At the PET-OMat-S (machine-learned potential) level, MnFe$_2$PdNi$_{12}$ (space group R-3m) (remark: without LO-TO splitting) shows a highest Γ-point phonon frequency of 299 1/cm.
At the PET-MAD-S 1.6 (machine-learned potential) level, HfMoPt$_8$ (space group P-1) (remark: without LO-TO splitting) shows a highest Γ-point phonon frequency of 172 1/cm.